Computed values

Within PET-OMat-S (machine-learned potential), CoNiSi2Ti2 in Pmn2_1, no. 31 is found to have a lowest optical phonon frequency at Γ (imaginary shown as negative) of 139.8 cm-1.
CaCuP in P6_3/mmc, no. 194 was studied in r2SCAN, where its atomic volume equals 18.3 Å^3/atom.
Within optB88-vdW, the (100) surface of orthorhombic PtSi in Pnma (11.3 Å film) (remark: doubtful: it includes the strain energy of another functional's geometry) is found to have a surface energy σ of 1.58 J/m^2.
CGe4Si3(11-20) surface in R3m, no. 160 (7.5 Å thick) was studied in r2SCAN, where its average nearest-neighbor distance ⟨d_NN⟩ equals 2.214 Å, its film thickness measured between the outermost atomic centers equals 6.768 Å and its minimum nearest-neighbour distance equals 1.863 Å.
Within rev-vdW-DF2, Pt2Si2Y(100) surface in P4/nmm, no. 129 (8.4 Å thick) (remark: doubtful: it includes the strain energy of another functional's geometry) is found to have a surface energy σ of 1.54 J/m^2.
Within r2SCAN, tetragonal FOY(100) surface (3.8 Å thick) is found to have a surface energy σ of 0.99 J/m^2.
tetragonal scheelite BiO4V(001) surface (5.8 Å thick) was studied in PET-MAD-S 1.6 (machine-learned potential), where its surface energy σ equals 0.39 J/m^2.
B2 MgRh(110) surface (8.8 Å thick) was studied in LDA, where its theoretical band-gap energy equals 0.00 eV.